Computed values

MACE-MPA-0 (machine-learned potential) predicts that the (100) surface of Pu2Ni2In in P4/mbm (7.1 Å film) (remark: not the ground state) has a γ_surf of 1.2 J m-2.

TASK gives a freestanding sheet of orthorhombic ScSCl in Pmmn (3 ML) an electron affinity of 4.2 eV.

rev-vdW-DF2 gives the (010) surface of Ta3Mo in P21/m (9.2 Å film) (remark: doubtful: it includes the strain energy of another functional's geometry) a γ_surf of 2.8 J m-2.

GGA-PBEsol predicts that Cl substituting for C in AgBC4N4 in P-43m (3.57% Cl) has a total spin magnetic moment of the cell of 1 μB and a maximum local spin moment of 0.546 μB.

optB88-vdW gives the (110) facet of tetragonal Sc5CN4 in I4/m (10.1 Å thick film) a DOS near EF (about ±0.2 eV) of 0.306 states/eV per atom.

GGA-PBEsol gives a neutral nitrogen self-interstitial in trigonal TiZrHf4N6 in P3 (36-atom supercell) a DOS near EF (about ±0.4 eV) of 0.259 states/eV per atom.

rVV10 gives a freestanding sheet of monoclinic PtVS2Se2 in C2/m (1-layer-thick film) a DOS near EF (about ±0.2 eV) of 0.333 states/eV per atom, a spin polarisation of the electronic states near the Fermi level of 56.59 % and a maximum local spin moment of 1.033 μB.

r²SCAN predicts that the (100) facet of tetragonal Sc4SiSe3 in I4/mmm (5.4 Å thick film) has a mean nearest-neighbour (NN) spacing of 2.679 angstrom, a film thickness t from the outermost nuclear positions of 3.125 angstrom and a minimum nearest-neighbour distance of 2.619 angstrom.

PBEsol+DMFT gives Ge substituting for Al (8-fold site) in MnIr2Al3 in P4/mmm (1 in 12) a maximum long-time d-shell magnetic moment in the paramagnetic phase of 2.540 μB and a largest equal-time local magnetic moment of any d shell of 2.929 μB.

HSE gives the (101) facet of tetragonal Rh4Sc4Y5 in I4/m (7.8 Å thick film) a DOS near EF (about ±0.2 eV) of 0.618 states/eV per atom.

HSE gives cobalt incorporated on the nickel sublattice in hexagonal InNi3 in P6_3/mmc (substituted fraction x = 1/18) (remark: doubtful: it includes the strain energy of another functional's geometry) a ΔE_sub of 0.2 eV.

LDA predicts that a freestanding sheet of monoclinic MnCa2Br6 in C2/m (2 ML) has a magnetic moment per atom of 0.6 μB per atom.